Computed values

compound & case & functional & remark & total-energy difference E$_{surface}$ layer − E$_{6th}$ layer [eV] & energy change on moving the atom from the sixth layer to the second layer [eV] & segregation energy from the 6th to the 3rd atomic layer, negative if favorable [eV] & E$_{seg}$, 6th → 4th layer (negative if favorable) [eV] \\
\hline
clean InAs (110) facet & neutral C atom on As's site, 1.57 nm² surface cell & HSE06-D3(BJ)//r2SCAN+rVV10 & r2SCAN+rVV10 missed its lab check; its electronic state is in doubt & -0.16 & -0.08 & 0.11 & -0.03 \\
clean InP (110) facet & neutral Bi atom on P's site, 1.47 nm² surface cell & r2SCAN+rVV10 & this method missed its lab check & -1.11 & -0.16 & -0.17 & -0.03 \\